Mn substituting for Mo at the (211) twin boundary in C11b MoSi2, one solute atom per 0.85 nm²; r2SCAN (remark: not checked against measurements); ΔE_seg for the lowest-energy segregation site, bulk MoSi2 substitutional reference (negative = attractive) -0.51 eV